First-principles data

perturbation theory (r2SCAN) gives Na2AgP (space group Cmcm) a high-frequency dielectric constant used as input to AMSET of 8.7.

perturbation theory (r2SCAN) predicts that wurtzite lithium chloride has a high-frequency dielectric constant used as input to AMSET of 2.4.

perturbation theory (r2SCAN) gives Sc2Se2S (space group Fddd) (temperature: 600, bands: hse06, carriers: electrons, doping: 19) a high-frequency dielectric constant used as input to AMSET of 8.0.

perturbation theory (r2SCAN) predicts that Y3InSe6 (space group R3) has a high-frequency dielectric constant used as input to AMSET of 7.2.

perturbation theory (r2SCAN) predicts that ZnGeAsP (space group I212121) has a high-frequency dielectric constant used as input to AMSET of 11.7.

perturbation theory (r2SCAN) gives CuHg2AlTe4 (space group I-4) (temperature: 600, bands: hse06, carriers: electrons, doping: 19) a high-frequency dielectric constant used as input to AMSET of 11.4.

perturbation theory (r2SCAN) predicts that Cu2In2SiS6 (space group Cc) has a high-frequency dielectric constant used as input to AMSET of 7.3.

perturbation theory (r2SCAN) predicts that Na2CdSnS4 (space group I-4) has a high-frequency dielectric constant used as input to AMSET of 4.2.

perturbation theory (r2SCAN) gives ordered In0.75Al0.25P (space group P-43m) a high-frequency dielectric constant used as input to AMSET of 8.9.

perturbation theory (r2SCAN) gives Sc2GeI2 (space group R-3m) a high-frequency dielectric constant used as input to AMSET of 11.9.

perturbation theory (r2SCAN) gives PtGeTe (space group P2_13) a high-frequency dielectric constant used as input to AMSET of 26.2.

perturbation theory (r2SCAN) gives nitratine (nitrate of soda) (space group R-3c) a high-frequency dielectric constant used as input to AMSET of 2.2.